Simulation summary

formula	symmetry	theory	formation energy per atom [eV/atom]
Sr3Mn2O8	R-3m	DFT (PBEsol)	-2.4
BiSbTe3	R3m	PBE+D3(BJ)	-0.2